Computed values

We ran PBEsol on Mg2ScMoO6 (space group C2/m) and found that its electronic density of states near the Fermi level (within about 0.2 eV) is 0.292 states/eV per atom, its spin polarisation in the vicinity of the Fermi level is 86.60 % and its largest on-site spin moment is 0.804 μB.

We ran PBEsol+SOC on SnCuNa2Cl6 (space group R3) (at 2 GPa) and found that its electronic density of states near the Fermi level (within about 0.2 eV) is 0.206 states/eV per atom.

We ran SOGGA on Mn2SbBi (space group R-3m) and found that its electronic density of states near the Fermi level (within about 0.2 eV) is 0.568 states/eV per atom, its average band velocity magnitude at EF is 5.449 10⁵ m/s, its spin polarisation in the vicinity of the Fermi level is -15.17 % and its largest on-site spin moment is 3.641 μB.

We ran HISS on NbF4 (niobium tetrafluoride) (space group I4/mmm) (+3% biaxial strain in the (001) plane) and found that its electronic density of states near the Fermi level (within about 0.2 eV) is 0.305 states/eV per atom.

When ZnPd2RuSc4 (space group R-3m) is calculated with PBEsol, the electronic density of states near the Fermi level (within about 0.2 eV) is 0.558 states/eV per atom, the arithmetic mean of the Voigt and Reuss shear moduli is 48.09 GPa, the Hill-averaged Young's modulus is 127.0 GPa, the second-order elastic constant C11 is 183.6 GPa, the second-order elastic constant C12 is 91.72 GPa and the second-order elastic constant C13 is 80.70 GPa.

We ran PBEsol on Al6Ag2NiIr (space group Amm2) and found that its electronic density of states near the Fermi level (within about 0.2 eV) is 0.247 states/eV per atom.

When PbS2 (lead(IV) sulfide) (space group P4/nmm) is calculated with AM05, the electronic density of states near the Fermi level (within about 0.2 eV) is 0.610 states/eV per atom.

We ran PBEsol on ZnPt6W (space group P4/mmm) and found that its electronic density of states near the Fermi level (within about 0.2 eV) is 0.518 states/eV per atom.

When CaAg2 (space group P6/mmm) is calculated with PBEsol+D3(BJ) (remark: doubtful: it relaxed to a cell whose proportions differ from the given one's by over 8%), the electronic density of states near the Fermi level (within about 0.2 eV) is 0.337 states/eV per atom, the average band velocity magnitude at EF is 8.609 10⁵ m/s, the arithmetic mean of the Voigt and Reuss shear moduli is 25.49 GPa, the Hill-averaged Young's modulus is 67.22 GPa, the second-order elastic constant C11 is 131.8 GPa and the second-order elastic constant C12 is 79.91 GPa.

When PtVHf2 (space group P4/mmm) is calculated with r²SCAN, the electronic density of states near the Fermi level (within about 0.2 eV) is 1.006 states/eV per atom, the average band velocity magnitude at EF is 3.688 10⁵ m/s, the ν (Hill average) is 0.345, the polycrystalline longitudinal elastic wave velocity vl is 4.147 km s⁻¹, the polycrystalline shear wave velocity is 2.019 km s⁻¹ and the Debye temperature from elastic wave velocities is 259.3 K.

We ran OFR2 on Co7Mn (space group Fm-3m) and found that its electronic density of states near the Fermi level (within about 0.2 eV) is 1.105 states/eV per atom, its spin polarisation in the vicinity of the Fermi level is -28.34 % and its largest on-site spin moment is 2.710 μB.

When SnCd3Se2Te2 (space group R3m) (on the lattice of Pb3SnSe2Te2) is calculated with PBEsol, the electronic density of states near the Fermi level (within about 0.2 eV) is 0.079 states/eV per atom.

We ran r2SCAN+rVV10 on MoVSnS6 (space group P3m1) (at 3 GPa) and found that its electronic density of states near the Fermi level (within about 0.2 eV) is 0.278 states/eV per atom, its spin polarisation in the vicinity of the Fermi level is 53.51 % and its largest on-site spin moment is 1.267 μB.

When Ga5Ir2Ba (space group Immm) (+4.5% shear strain between [001] and [100]) is calculated with PBEsol, the electronic density of states near the Fermi level (within about 0.2 eV) is 0.450 states/eV per atom, the strain energy is 4.116 meV atom⁻¹ and the shear stress is 1.476 GPa.

We ran PBEsol on ordered Ta0.75Nb0.25C (space group Fmm2) (on the lattice of NbW3C4) and found that its electronic density of states near the Fermi level (within about 0.2 eV) is 0.715 states/eV per atom.

When MoHfSr2O6 (space group Fm-3m) (on the lattice of Ba2HfMoO6) is calculated with PBEsol+SOC (remark: doubtful: the cells may be in different spin or electronic states, so their differences needn't come from the stated change), the electronic density of states near the Fermi level (within about 0.2 eV) is 0.393 states/eV per atom.